{"compound": "gold indium antimonide Au4In3Sb", "space_group": "Cm, #8", "method": "r2SCAN meta-GGA", "remark": "doubtful: it includes the strain energy of another functional's geometry", "energy of mixing from AuSb and AuIn in the P21/m structure [meV/atom]": 1.150}